Computed values

PBEsol predicts that Sn3VN in C2/m (remark: doubtful: the cells may differ in a second way, such as a distortion that only some of them made, so their differences needn't come from the stated change) has a density of electronic states g(E) within roughly 0.2 eV on either side of the Fermi level of 0.558 states/eV per atom. HSE06 gives La2PdPtAu2Al4 in Amm2 (remark: doubtful) a density of electronic states g(E) within roughly 0.2 eV on either side of the Fermi level of 0.469 states/eV per atom. r²SCAN predicts that Zr4C2AsSe in P-6m2, No. 187 has a density of electronic states g(E) within roughly 0.2 eV on either side of the Fermi level of 0.367 states/eV per atom. r²SCAN predicts that Sc5PBi4 in Immm, No. 71 has a density of electronic states g(E) within roughly 0.2 eV on either side of the Fermi level of 0.184 states/eV per atom. r²SCAN gives Co6IrPt in P4/mmm, No. 123 a density of electronic states g(E) within roughly 0.2 eV on either side of the Fermi level of 0.739 states/eV per atom, a spin polarisation in the vicinity of the Fermi level of -62.49 % and a maximum site-projected spin moment of 2.055 Bohr magnetons. r²SCAN predicts that B4N2PAs in P3m1, No. 156 has a density of electronic states g(E) within roughly 0.2 eV on either side of the Fermi level of 0.045 states/eV per atom. OFR2 gives PdPtB in P2/m, No. 10 (+2.25% (001) biaxial strain) a density of electronic states g(E) within roughly 0.2 eV on either side of the Fermi level of 0.293 states/eV per atom. SCAN+rVV10 predicts that Mg4RhPd2Ag in R-3m has a density of electronic states g(E) within roughly 0.2 eV on either side of the Fermi level of 0.421 states/eV per atom. vdW-DF-cx predicts that PdNb2Te6 in C2/m, No. 12 (ε_[010] = -3%, uniaxial) has a density of electronic states g(E) within roughly 0.2 eV on either side of the Fermi level of 0.240 states/eV per atom. MS0 gives CdO in P42/mmc a density of electronic states g(E) within roughly 0.2 eV on either side of the Fermi level of 0.100 states/eV per atom. MS2 gives W2Ir3Co3 in P-6m2, No. 187 a density of electronic states g(E) within roughly 0.2 eV on either side of the Fermi level of 0.412 states/eV per atom, a spin polarisation in the vicinity of the Fermi level of 9.16 % and a maximum site-projected spin moment of 1.368 Bohr magnetons. r2SCAN+rVV10 predicts that Nb3Te2 in I4/mmm, No. 139 (ε_[110] = +1.5%, uniaxial) has a density of electronic states g(E) within roughly 0.2 eV on either side of the Fermi level of 0.480 states/eV per atom.